Calculated properties

Compound & Space group & expt. & Method & Result \\
\hline
LaMn4Sn2 & Cmmm, no. 65 & - & r2SCAN & largest atom-resolved magnetic moment 3.94 Bohr magnetons; saturation magnetic polarisation Js 0.00 T; modulus of the electron spin polarization P(EF) 0.0 % \\
Na3Mn4O8 & C2/m, no. 12 & - & r2SCAN & largest atom-resolved magnetic moment 3.28 Bohr magnetons; saturation magnetic polarisation Js 0.50 T \\
SrFe2O5 & Pbam & - & r2SCAN & calculated E_gap 0.7 eV \\
aluminum arsenate (AlAsO4) & F-43m, no. 216 & AlAsO4 (P3121): formation enthalpy -1431.1 kJ/mol, or -2.4721 eV/atom (298.15 K) & PBE & enthalpy of formation -1.9 eV/atom \\